Within AK13, cubic Ba2AlBiO6 (Fm-3m) is found to have an electron effective mass m* of 0.18 m_0.